Calculations on laitakarite (Bi₄Se₂S) with r2SCAN+rVV10 yield a V/N of 30 Å³ per atom. Calculations on MgZn3(SeH)Se3Cl (P21/m) with HSE06+D3 yield a V/N of 22 Å³ per atom.